Formula, System, Method, Remark, Result
"Si(100)-p(2×2) (clean, buckled dimers)", "surface Si atom (bonded to 3 Si, and to B of the adsorbate; 0.3 Å below the adsorbate-free surface's top heavy atom) beside intact adsorbed BH3, at a coverage of 0.85/nm²", PBEsol ΔSCF on r²SCAN+rVV10 geometries, "its lab check passed, but had no case like this; partly dissociated, with a bond stretched by over 18%", binding energy E_b of the silicon 2p3/2 level with respect to the vacuum level of the surface without adsorbates (calibrated to one measured line) 104.17 eV; Si 2p3/2 relative binding energy (substrate line set to zero) -0.17 eV
"bare CoSi2(111), ending in a Si-Co-Si trilayer", "surface Si atom (bonded to 2 Co and Si, and to O of the adsorbate; 0.2 Å above the adsorbate-free surface's top heavy atom; one of 2 alike) beside reacted O2 (split into 2 × O (on Si)), coverage 0.91 per nm²", RPBE ΔSCF on r²SCAN+rVV10 geometries, "its lab check passed, but had no case like this; other products may be lower", Si 2p3/2 XPS peak position on a Fermi-referenced binding-energy scale calibrated with one measured line 99.31 eV; Si 2p3/2 relative binding energy (substrate line set to zero) -0.19 eV
α-cristobalite SiO2(101) with 4.9 single silanols per nm², "surface Si atom (bonded to 3 O, and to O of the adsorbate; 1.4 Å below the adsorbate-free surface's top heavy atom) beside adsorbed atomic O, coverage 0.61 per nm²", HSE06 ΔSCF on r²SCAN+rVV10 geometries, "its lab check passed, but had no case like this; at best metastable, as a reacted form is lower; a bond of the surface opens", binding energy E_b of the silicon 2p3/2 level with respect to the vacuum level of the surface without adsorbates (calibrated to one measured line) 108.46 eV; Si 2p3/2 relative binding energy (substrate line set to zero) -0.23 eV
β-Si3N4(0001) with 6.0 NH2 and 6.0 NH per nm², "Si atom (in C4H12NSi; bonded to 2 H and N, and to N of the surface) of the adsorbed product of the step N-H* + SiH2(NHtBu)2 → N-SiH2(NHtBu)* + tBuNH2, coverage 0.67 per nm²", HSE06 ΔSCF on r²SCAN+rVV10 geometries, "its lab check passed, but had no case like this; the product may have lower forms", binding energy E_b of the silicon 2p3/2 level with respect to the vacuum level of the surface without adsorbates (calibrated to one measured line) 105.15 eV; Si 2p3/2 relative binding energy (substrate line set to zero) 0.47 eV
"hydroxylated α-Al2O3(0001), with 15.3 bridging OH per nm²", "Si atom (bonded to 2 Cl, and to O of the surface) of intact adsorbed SiCl2, coverage 0.73 per nm²", HSE06 ΔSCF on r²SCAN+rVV10 geometries, "its lab check passed, but had no case like this", binding energy E_b of the silicon 2p3/2 level with respect to the vacuum level of the surface without adsorbates (calibrated to one measured line) 105.96 eV